At the CCSD(T)//ωB97X-D3(BJ) level, the ionizing electron–Hf(NCO)₂ collision in the gas phase that yields the Hf(NCO) cation, a neutral NCO fragment and 2 free electrons (remark: not checked against measurements) shows a thermochemical threshold at 0 K of 12.19 eV.